| formula | case | functional | remark | high-frequency relative permittivity ε_∞ perpendicular to c | high-frequency dielectric constant parallel to the c axis |
|---|---|---|---|---|---|
| wurtzite Al0.75Sc0.25N with O on 6.25% of the anion sites and compensating vacancies on 2.08% of the cation sites | (0001) film at -1% biaxial strain, one quasi-random Al35Sc12N45O3 cell | r²SCAN | the same calculation in r2SCAN+rVV10 missed its lab check | 4.63 | 4.79 |